Calculated properties

- Pd segregant at the Ti-terminated Ru(0001)/TiN(111) coincidence interface, substituting for Ru 1.2 Å from the interface plane, one solute atom per 1.01 nm², matched at 16:13 surface cells, rotated by 13.9°, TiN strained by 0.3% and 0.3%: r2SCAN (remark: not checked against measurements; an idealized interface, with no sites tried inside the TiN) E_seg relative to a substitutional site in bulk Ru (negative if bound) -0.55 eV
- Cr-doped (20-21)[1-210] symmetric tilt GB in hcp Ru, one solute atom per 0.72 nm²: r2SCAN (remark: this method missed its lab check) solute segregation energy to the lowest-energy site from a substitutional site in bulk Ru (negative if bound) -0.16 eV
- Cr at the coincidence-site interface formed by Ru(0001) and 3C-SiC(111) with Si termination, one solute atom per 0.76 nm², matched at 4:3 surface cells, rotated by 30°, SiC strained by 1.4% and 1.4%: PBEsol (remark: not checked against measurements; an idealized interface, with no sites tried inside the SiC) solute segregation energy to the lowest-energy site from a substitutional site in bulk Ru (negative if bound) 0.00 eV